DFT results

According to LDA, Mg3SSe2 (P-6m2) (remark: doubtful) has a conduction-band effective mass of 0.41 m₀.
At the rev-vdW-DF2 level, NiBrI (R3m) (+4.5% biaxial strain in the (0001) plane, other dimensions held) shows a maximum local spin moment of 1.262 μ_B, an E(ε) − E(0) of 28.94 meV per atom and a mean in-plane stress (negative in compression) of 3.764 GPa.